PBEsol predicts that a Ni substitutional on Ag (next to 7 Ag, 2 Au and 2 Ga) in trigonal Au3Ag7Ga [P3] (on 1 of 21 sublattice sites) has a density of states within about 0.4 eV of the Fermi energy of 0.302 states/eV per atom.
HSE06 gives an Al substitutional on In (site 1 of 4) in triclinic In4GaP2Sb3 [P1] (on 1 of 16 sublattice sites) a calculated largest eigenvalue gap in the neighborhood of the Fermi level of 0.339 eV and a calculated energy of the lowest unoccupied state relative to the highest occupied state of 0.339 eV.
PBEsol predicts that the orthorhombic Ba2Cu3O5(100) surface [Cmmm] (thickness t = 5.9 Å) has a calculated band gap of 0.0 eV.
HSE06 gives the tetragonal BeTl2SiTe4(100) surface [I-42m] (thickness t = 12.5 Å) an electron affinity (EA) of 4.8 eV.
LDA gives hexagonal ScAuGa [P-62m] a density of states within about 0.4 eV of the Fermi energy of 0.366 states/eV per atom.
PBEsol gives Sr4CaCdN2Bi2 [P4/mmm] an E_f of -0.8 eV/atom.
vdW-DF2 gives neutral antisite Cd on the Hg sublattice in tetragonal ordered Cd0.5Hg0.5S [I-42d] (32-atom simulation cell, with respect to the elemental phases) (remark: doubtful: it includes the strain energy of another functional's geometry) a ΔE_f of -1.6 eV.
vdW-DF3-opt2 gives the orthorhombic V3Mo(001) surface [Cmcm] (thickness t = 4.3 Å) a workfunction of 4.8 eV.